DFT results

At the DFT (PBEsol) level, AuCaF₅ (space group No. 2) (remark: doubtful) shows a mean electron mass of 3.70 electron masses.

At the vdW-DF level, AlB₂N₃ (space group No. 12) shows a mean electron mass of 0.53 electron masses.

According to BEEF-vdW, F₄Pt (space group No. 109) (+1.5% uniaxial strain along [110]) (remark: doubtful: the cells may differ in a second way, such as a distortion that only some of them made, so their differences needn't come from the stated change) has a mean electron mass of 4.37 electron masses.

According to r2SCAN+D3(BJ), C₁₄H₄S₁₂ (space group No. 2) (+3% uniaxial strain along [010], other dimensions held) (remark: doubtful: the cells may differ in a second way, such as a distortion that only some of them made, so their differences needn't come from the stated change) has a mean electron mass of 2.66 electron masses.

According to AK13, AgCd2GaTe4 (space group I-42m) has a mean electron mass of 0.17 electron masses.

At the HISS level, pyrochlore La₂O₇Zr₂ (+2% biaxial strain in the (001) plane, other dimensions held) shows a mean electron mass of 0.78 electron masses.

At the MGGAC level, F₁₀GeIn₂Pb (space group No. 5) shows a mean electron mass of 0.62 electron masses.

At the MVS level, Ag₂GaInO₄ (space group No. 149) shows a mean electron mass of 0.34 electron masses.

According to HLE17, C₅N₄ (space group No. 161) (at 3 GPa) (remark: doubtful) has a mean electron mass of 2.24 electron masses.

At the SCAN+rVV10 level, NaBaTiBiO6 (space group F-43m) (-1% biaxial strain in the (001) plane) (remark: doubtful) shows a mean electron mass of 0.35 electron masses.

At the SOGGA11 level, M-type LuTaO4 (space group C2/c) (+1% biaxial strain in the (001) plane, other dimensions held) (remark: doubtful) shows a mean electron mass of 1.60 electron masses.

At the rMS-RPBEl level, FH₃Pb (space group No. 62) shows a mean electron mass of 0.60 electron masses.